Calculated properties

Within PBEsol, Ta4V5 in I4/mmm is found to have a ΔHf of 0.0 eV per atom.
Within HSE06, NiCu3 in Pmm2, #25 (remark: doubtful: it includes the strain energy of another functional's geometry) is found to have a ΔHf of 0.1 eV per atom.
Within r2SCAN, Ba2PdO2F2 in I4/mmm, #139 is found to have a ΔHf of -2.8 eV per atom.
Within PBEsol, Co2Rh2NiAg in Amm2, #38 is found to have a ΔHf of 0.2 eV per atom.
Within r²SCAN+D3(BJ)-ATM, Ta3WO8 in I4/mmm (remark: doubtful: it includes the strain energy of another functional's geometry) is found to have a ΔHf of -2.3 eV per atom.
Os3Pd4 in C2/m, #12 was studied in r2SCAN, where its ΔHf equals 0.2 eV per atom.
Nb3InO9 in P6mm, #183 was studied in optB88-vdW (remark: doubtful: it includes the strain energy of another functional's geometry), where its ΔHf equals -2.4 eV per atom.
InSbS3 in P3m1, #156 was studied in LDA (remark: doubtful: it includes the strain energy of another functional's geometry), where its ΔHf equals -0.5 eV per atom.